Computed values

At the r2SCAN+D3(BJ)-ATM level, As substituting for S in RbAuZnS2 (C2/m) (1 in 12) shows a theoretical max. energy gap near EF of 1.919 eV and a theoretical occupied-unoccupied gap of 0.000 eV.
According to r2SCAN meta-GGA, monoclinic Au4In4Sn3Bi (#6) has a crystal density of 9.983 g/cc, a mean nearest-neighbour distance of 2.795 Å, an a-axis lattice constant of 7.806 Å, a lattice parameter b of 4.449 Å, a unit-cell edge length c of 9.064 Å and a lattice parameter β (conventional cell) of 106.7 degrees.
According to GGA-PBEsol, tetragonal Ca4InSb (101) (#123) (8.6 Å film) (remark: doubtful: the gap is so narrow that the bands may be crossed or inverted) has a theoretical minimum direct band gap of 0.127 eV.
According to r2SCAN+rVV10, neutral N at an interstitial site (N(i)) in tetragonal PdNiGe (#129) (24-atom cell, from the pure elements) has a defect formation enthalpy ΔHf of 3.91 eV.
According to r2SCAN+D3(BJ)-ATM+SOC, Sc substituting for Zr (Sc(Zr)) (site 1 of 2) in trigonal HfZrSe2Te2 (#156) (1 in 6) has a density of states N(E) averaged over approximately EF ± 0.4 eV of 0.184 states/eV per atom.
According to r2SCAN meta-GGA, orthorhombic ZrPdGe (001) (#62) (11.5 Å film) has a mean nearest-neighbour distance of 2.617 Å, a slab thickness d between the centres of the outermost atoms of 10.15 Å and a shortest interatomic contact of 2.518 Å.
According to HSE06 hybrid DFT, Ag substituting for Al in AlN (F-43m) (1 in 27) has a total spin magnetic moment of the cell of 2 Bohr magnetons and a largest local magnetic moment (spin contribution) of 0.359 Bohr magnetons.
At the GGA-PBEsol level, rhombohedral MgLaPd2 (#166) shows an atomic volume of 21.1 Å^3/atom.
According to DD-RSH-CAM, a neutral Ti monovacancy (V(Ti)) in tetragonal TiSi4C5 (#82) (40-atom cell) (remark: doubtful: the moment doesn't fit the electron count, so bands are partly filled on this k-mesh) has a theoretical max. energy gap near EF of 0.980 eV, a theoretical occupied-unoccupied gap of 0.000 eV, a total spin magnetic moment of the cell of 2.254 Bohr magnetons and a largest local magnetic moment (spin contribution) of 0.260 Bohr magnetons.
At the GGA-PBEsol level, Al substituting for Co in CoPd3Si4 (Pm) (1 in 4) shows a density of states N(E) averaged over approximately EF ± 0.4 eV of 0.297 states/eV per atom.
At the GGA-PBEsol level, SrIrNiZn (R3m) shows a bulk modulus B0 of 83 GPa.
According to r2SCAN meta-GGA, Rh substituting for Ge in A15 Nb3Ge (Pm-3n) (1 in 8) has a density of states N(E) averaged over approximately EF ± 0.4 eV of 0.934 states/eV per atom.
According to GGA-PBEsol, orthorhombic ScNbB3 (001) (#63) (7.8 Å film) has a density of states N(E) averaged over approximately EF ± 0.2 eV of 0.477 states/eV per atom.
At the r2SCAN meta-GGA level, a neutral N-on-Zn antisite in Mn6ZnGeN2 (P4/mmm) (40-atom cell) (remark: doubtful: the cell's symmetry or starting geometry may have kept it from a lower structure) shows a density of states N(E) averaged over approximately EF ± 0.4 eV of 0.584 states/eV per atom, a DOS spin polarization near EF of -38.34 % and a total spin magnetic moment of the cell of 81.46 Bohr magnetons.
According to GGA-PBEsol, a neutral Ge vacancy (4-fold site) in Ba2Cu4SnGe3 (P-4m2) (30-atom cell) (remark: doubtful: it relaxed to a cell whose proportions differ from the given one's by over 8%) has a density of states N(E) averaged over approximately EF ± 0.4 eV of 0.522 states/eV per atom.
According to HSE06 hybrid DFT, Se substituting for O (site 2 of 2) in ScAlO3 perovskite (Pnma) (1 in 24) has a ΔE_sub of 7.54 eV.
According to TASK, monoclinic Ag3TeSeS2F (#8) has a hole effective mass (harmonic mean over directions) of 0.841 mₑ and a median energy of optical transitions of 5.402 eV.
At the MACE-MPA-0 (machine-learned potential) level, delafossite copper scandium oxide (#166) shows a c44 of 18.90 GPa, a Hill-averaged Poisson ratio of 0.360, a speed of sound (longitudinal, polycrystalline) of 6.613 km/s, a S-wave velocity of the polycrystalline material of 3.092 km/s and a Debye temperature ΘD from the average sound velocity of 439.6 K.
According to HSE06 hybrid DFT, rhombohedral LaYP2 (#166) has a theoretical electronic band gap of 0.00 eV.
At the MACE-MPA-0 (machine-learned potential) level, P substituting for C in YRu2Zn2C (P4/mmm) (1 in 4) shows a ΔE_sub of -1.21 eV.
According to LAK, the (001) surface of Li9BiSb2 (Immm) (20.8 Å film) (remark: doubtful: it includes the strain energy of another functional's geometry) has a surface energy per unit area of 0.49 J m⁻².
At the r2SCAN+SOC level, Ta substituting for Zr (Ta(Zr)) (site 3 of 3) in monoclinic HfZr5P6 (#12) (1 in 15) shows a density of states N(E) averaged over approximately EF ± 0.4 eV of 0.496 states/eV per atom.
According to GGA-PBEsol, orthorhombic Fe5Co6Ga (001) (#71) (11.9 Å film) has a magnetization M of 1.90 μ_B/atom.
According to r2SCAN meta-GGA, MgIrO4 (Pnc2) has an a-axis lattice constant of 5.168 Å, a lattice parameter b of 4.455 Å and a unit-cell edge length c of 5.510 Å.
According to GGA-PBEsol, tetragonal PuMn2Si2 (#139) has a density of states N(E) averaged over approximately EF ± 0.2 eV of 1.713 states/eV per atom, a DOS spin polarization near EF of 78.00 % and a largest local magnetic moment (spin contribution) of 4.591 Bohr magnetons.
At the r2SCAN50 level, monoclinic ordered Bi2Se1.5Te1.5 (#8) shows a theoretical electronic band gap of 2.09 eV.
At the PBEsol+DMFT level, A15 V3Al shows a max. long-lived d moment (PM state) of 0.469 Bohr magnetons and a largest equal-time local magnetic moment of any d shell of 1.948 Bohr magnetons.
According to HISS, a neutral O interstitial in Pt7Ni (Fm-3m) (32-atom cell) (remark: doubtful: the cells may be in different spin or electronic states, so their differences needn't come from the stated change) has a density of states N(E) averaged over approximately EF ± 0.4 eV of 0.526 states/eV per atom, a DOS spin polarization near EF of -24.58 %, a total spin magnetic moment of the cell of 15.68 Bohr magnetons and a largest local magnetic moment (spin contribution) of 1.579 Bohr magnetons.
According to r2SCAN meta-GGA, a (10-10) film of Hf6ZnSn2 (about 13 Å thick (on the ordered crystal's own axes), with In for the outermost Sn) has a work function of 4.05 eV.
At the HSE06 hybrid DFT level, the (101) surface of Tl2MnCl2Br4 (I4/mmm) (17.1 Å film) shows an ionization potential (IP) of 7.25 eV.
According to DFT-LDA, the (100) surface of Hg2Zn3S5 (Imm2) (7.8 Å film) has an E_vac − E_CBM of 4.50 eV.
According to HSE12s, In substituting for Zn (In(Zn)) in hexagonal SrPtZn (#194) (1 in 8) (remark: doubtful) has a density of states N(E) averaged over approximately EF ± 0.4 eV of 0.314 states/eV per atom.